DFT results

formula & case & method & remark & ΔE of dissociation at 0 K [eV] \\
\hline
gas-phase dissociation GeMe2Br⁻ → GeMeBr + CH3⁻ & - & ωB97M-V//ωB97X-D3(BJ) & not checked against measurements & 3.77 \\
dissociation of gaseous WCl$_{2}$(NH$_{2}$)⁻ into WCl$_{2}$⁻ and NH$_{2}$ & - & ωB97M-V//ωB97X-D3(BJ) & not checked against measurements; a ground state's spin is unsure & 3.16 \\
the gas-phase dissociation InH2(NEtMe)⁺ → InH2 + NEtMe⁺ (rearranged) & - & ωB97M-V//ωB97X-D3(BJ) & not checked against measurements & 0.58 \\
gas-phase dissociation ZnMe(NiPr2)⁻ → ZnMe⁻ + NiPr2 & - & ωB97M-V//ωB97X-D3(BJ) & not checked against measurements; the ion is at best metastable & 1.86 \\
gas-phase dissociation BCl2(Me-amd)⁻ → BCl2 + Me-amd⁻ & Me-amd: N,N'-dimethylacetamidinato & ωB97M-V//ωB97X-D3(BJ) & not checked against measurements & 3.82 \\
gas-phase dissociation InMe2(CF3)⁻ → InMe(CF3) + CH3⁻ & - & ωB97M-V//ωB97X-D3(BJ) & not checked against measurements & 3.62 \\
the gas-phase dissociation Hf(OMe)3(SMe)⁺ → Hf(OMe)2(SMe) + OCH3⁺ (rearranged) & - & ωB97M-V//ωB97X-D3(BJ) & not checked against measurements & 4.36 \\
dissociation of gaseous TiCl(NH$_{2}$)⁻ into TiCl⁻ and NH$_{2}$ & - & ωB97M-V//ωB97X-D3(BJ) & not checked against measurements & 3.74 \\
the gas-phase dissociation SeH(OEt)⁺ → SeH + OEt⁺ (rearranged) & - & ωB97M-V//ωB97X-D3(BJ) & not checked against measurements; the ion is at best metastable & -0.19 \\
CF$_{3}$CH$_{2}$CF$_{2}$⁺ formation from gaseous CF$_{3}$CH$_{2}$CF$_{3}$⁺ by neutral loss of F & parent molecule: 1,1,1,3,3,3-hexafluoropropane & ωB97M-V//ωB97X-D3(BJ) & not checked against measurements & 0.93 \\
the gas-phase dissociation SnCl4(py)⁺ (in loosely held pieces) → SnCl3(py)⁺ + Cl & py: pyridine & ωB97M-V//ωB97X-D3(BJ) & not checked against measurements; DFT may falsely share the charge between the ion's pieces & 0.38 \\
gas-phase dissociation GeCl3(Me-amd)⁺ → GeCl3⁺ + Me-amd & Me-amd: N,N'-dimethylacetamidinato & ωB97M-V//ωB97X-D3(BJ) & not checked against measurements & 3.46 \\